First-principles data

- a 2-atom Ni cluster on α-cristobalite SiO2(101) with 4.9 F per nm²: r2SCAN+rVV10 (remark: this method missed its lab check; reactions weren't searched for, so a lower one may exist) relative energy of the surface-bond-cleaving geometry versus the lowest-lying intact geometry -0.28 eV